{"formula": "α-Cr2O3 (0001) grown on hexagonal CuI (0001)B, lattice match 2", "xc": "r2SCAN+rVV10", "separation work [J/m²]": 0.575, "shortest interfacial contact distance [Å]": 1.99, "interface dipole barrier [eV]": -0.683}